First-principles data

DFT-PBEsol run on (11-20)-oriented MgLaNi2P2 surface in P-3m1, 4.0 Å thick film finished: surface energy = 1.21 J/m²
BEEF-vdW run on (10-10)-oriented Nb2PtAl3 surface in P63/mmc, 9.0 Å thick film (remark: doubtful: it includes the strain energy of another functional's geometry) finished: surface energy = 2.11 J/m²
SevenNet-l3i5 (machine-learned potential) run on (010)-oriented Zr2Co2Al surface in Immm, 10.4 Å thick film finished: surface energy = 2.01 J/m²
hybrid DFT (HSE06) run on (100)-oriented AgCuAl2Te4 surface in I-42m, 12.1 Å thick film finished: surface energy = 0.73 J/m²
EAM (force field) run on PdAg in P-6m2, (11-20) surface, 4.2 Å film finished: surface energy = 1.43 J/m²
SCAN+rVV10 run on (11-20)-oriented LaAuO surface in R-3m, 4.1 Å thick film (remark: doubtful: it includes the strain energy of another functional's geometry) finished: surface energy = 0.87 J/m²
DFT (r2SCAN) run on ScZr2Zn3 in P4/mmm, (101) surface, 12.4 Å film finished: surface energy = 1.85 J/m²
DFT-PBEsol run on (110)-oriented half-Heusler ThRhSb surface, 7.0 Å thick film finished: surface energy = 1.28 J/m²
EAM (force field) run on (11-20)-oriented MoCoNi surface in P3m1, 5.2 Å thick film finished: surface energy = 2.01 J/m²
PET-MAD-S 1.6 (machine-learned potential) run on (11-20)-oriented AlBAs2 surface in R3m, 9.2 Å thick film finished: surface energy = 0.66 J/m²
DFT (r2SCAN) run on (11-20)-oriented Hf2N2Se surface in P63/mmc, 3.6 Å thick film finished: surface energy = 1.36 J/m²
r2SCAN+SOC run on (010)-oriented TaNb2 surface in Cmmm, 20.8 Å thick film finished: surface energy = 2.46 J/m²
r2SCAN+rVV10 run on (0001)-oriented NiSe surface in P63/m, 3.7 Å thick film finished: surface energy = 0.51 J/m²
WC run on (010)-oriented Ga2Al3P3Sb2 surface in Imm2, 10.1 Å thick film (remark: doubtful: it includes the strain energy of another functional's geometry) finished: surface energy = 0.86 J/m²
DFT-PBEsol run on (10-10)-oriented LaPdHg surface in P-62m, 20.0 Å thick film finished: surface energy = 1.19 J/m²
r2SCAN+D3(BJ) run on β-PtO2 in Pnnm, (100) surface, 8.9 Å film finished: surface energy = 2.22 J/m²